compound; space group; method; result
MgRh6SiAs3; P-6m2; r2SCAN; "arsenic 4p occupation number per atom 3.5; normalized first moment of the occupied As 4p projected density of states about EF -4.93 eV"
scandium tungsten boride (ScWB4); P6/mmm; r2SCAN; bulk modulus 263 GPa
Ba3V(BO3)3; R-3; r2SCAN+U; saturation magnetic polarisation Js 0.11 T
C15H11NO2; P-1; r2SCAN+rVV10; "effective mass of electrons at an angle of 3° to the crystallographic b axis 5.1 m_0; electron effective mass m* along a direction tilted 10° from the reciprocal axis a* 49 m_0"
YbHfP2; R-3m; r2SCAN; "EFG tensor eigenvalue Vzz for Hf -4.33 ×10²¹ V/m²; Hf quadrupolar asymmetry parameter ηQ 0.00; modulus of the hafnium nuclear quadrupole coupling e²Qq/h 353 MHz; highest Hf NQR frequency 75.6 MHz; EFG tensor eigenvalue Vzz for P -0.31 ×10²¹ V/m²; P quadrupolar asymmetry parameter ηQ 0.00"
rhodium gold germanide (RhAuGe2); R-3m; r2SCAN; "mean Bader effective charge QB of Rh -0.45 e; mean Bader effective charge QB of Au -0.24 e; mean Bader effective charge QB of Ge 0.35 e"
AuGeAs2; I-42d; r2SCAN; "position of the reflectivity dip 460 nm; R_min at the reflectivity dip 34 %"
CrTi2(PO4)3; C2/c; r2SCAN+U; total magnetic moment per atom 0.00 Bohr magnetons per atom
sodium bismuth neptunium selenide (Na2BiNpSe4); P2/m; r2SCAN+rVV10 shifted to the HSE06 gap; "computed optical absorption onset relative to Eg 0.54 eV; optical absorption edge at 10 μm⁻¹ (direct transitions only) 2.31 eV; α_dir(589 nm) 0.91 per μm; η_max of an ideal 0.5 μm thick solar cell (direct transitions only) 19.7 %"
Na2Te2O5; C2/c; r2SCAN; "single-crystal elastic constant C11 95.3 GPa; single-crystal elastic constant C12 20.5 GPa; single-crystal elastic constant C13 20.4 GPa; single-crystal elastic constant C22 52.3 GPa; single-crystal elastic constant C23 23.7 GPa; single-crystal elastic constant C33 47.7 GPa"
Fe-Ni compound Fe2Ni; P-3m1; r2SCAN; closest Fe–Ni contact distance 2.51 Å
potassium silver protactinium selenide (KAgPaSe4); P21/m; r2SCAN+rVV10; "EFG tensor eigenvalue Vzz for K 1.24 ×10²¹ V/m²; K quadrupolar asymmetry parameter ηQ 0.56; modulus of the potassium nuclear quadrupole coupling e²Qq/h 1.80 MHz; highest K NQR frequency 0.946 MHz; EFG tensor eigenvalue Vzz for Ag -9.59 ×10²¹ V/m²; Ag quadrupolar asymmetry parameter ηQ 0.35"
Cs3RhI6; C2/m; r2SCAN+rVV10; "computed Eg (direct) 1.68 eV; computed energy gap including spin-orbit interaction 1.50 eV"
Ba-Co-Ir compound Ba2CoIr; R3m; r2SCAN+rVV10; "position of the reflectivity dip 500 nm; R_min at the reflectivity dip 38 %"
La2Cu4Zn3Ga; P-4m2; r2SCAN; "imaginary dielectric function ε2 (interband only) at 3 eV 6.5; imaginary dielectric function ε2 (interband only) at 5 eV 6.2"
zinc telluride (ZnTe); P42/mnm; r2SCAN+rVV10; "mean atoms-in-molecules (AIM) basin volume for Zn 17.2 Å3; mean atoms-in-molecules (AIM) basin volume for Te 42.0 Å3"